Calculated properties

4H-SiC (space group P6₃mc), Hf-for-C substitution, 4H polytype, hexagonal C site, charge state +2, Hf relaxed off-center, resembling a vacancy-interstitial pair | HSE06 (partly with r2SCAN force constants) + T-matrix (remark: not checked against measurements; the defect's scattering is probably a little low; a charged defect's resonance can depend on the cell's size; from a small supercell, whose images affect the defect strongly) | minimum resonant phonon-scattering frequency, sharp or broad, from the phase shifts δ(ω): 3.4 THz
rock-salt MgO, Pd-for-Mg substitution, q = +2 | r2SCAN + T-matrix (remark: not checked against measurements; the defect's scattering is probably a little low; a charged defect's resonance can depend on the cell's size) | minimum resonant phonon-scattering frequency, sharp or broad, from the phase shifts δ(ω): 11 THz
bixbyite In2O3 (space group Ia-3), interstitial Si, charge +4 | HSE06 (partly with r2SCAN force constants) + T-matrix (remark: not checked against measurements; the defect's scattering is probably a little low; a charged defect's resonance can depend on the cell's size) | minimum resonant phonon-scattering frequency, sharp or broad, from the phase shifts δ(ω): 2.1 THz
β-Ga₂O₃, Sr-for-Ga substitution, octahedrally coordinated Ga site, q = -1 | PBEsol (partly with r2SCAN force constants) + T-matrix (remark: not checked against measurements; the defect's scattering is probably a little low; a charged defect's resonance can depend on the cell's size) | minimum resonant phonon-scattering frequency, sharp or broad, from the phase shifts δ(ω): 2.0 THz
C (space group Fd3̄m), substitutional Ba impurity, net charge: +2, number of unpaired electrons: 2 | r2SCAN + T-matrix (remark: not checked against measurements; leaves out scattering by the defect's spin or reorientation) | minimum resonant phonon-scattering frequency, sharp or broad, from the phase shifts δ(ω): 4.4 THz
BN (space group F-43m), F on N's site, charge +1, 1 unpaired electron | r2SCAN + T-matrix (remark: not checked against measurements; the defect's scattering is probably a little low; a charged defect's resonance can depend on the cell's size; leaves out scattering by the defect's spin or reorientation; rough, as an atom is too loosely held to be harmonic) | minimum resonant phonon-scattering frequency, sharp or broad, from the phase shifts δ(ω): 2.4 THz